First-principles data

When a surface W atom (bonded to 10 W, and to Cl and Hf of the adsorbate; 0.1 Å above the adsorbate-free surface's top heavy atom; one of 3 alike) beside the adsorbed product of the step HfCl4 → HfCl3* + Cl* on pristine tungsten (110) substrate (0.88 nm⁻² coverage) is calculated with r2SCAN ΔSCF on r2SCAN+rVV10 geometries (remark: its lab check passed, but had no case like this; the product may have lower forms), the W 4f7/2 XPS peak position on a Fermi-referenced binding-energy scale calibrated with one measured line is 31.25 eV, the W 4f7/2 CLS relative to the substrate component is -0.14 eV, the W 4f7/2 core-level shift excluding final-state screening, relative to the same line of the substrate is 0.00 eV and the final-state contribution to the W 4f7/2 core-level shift relative to the substrate peak is -0.14 eV.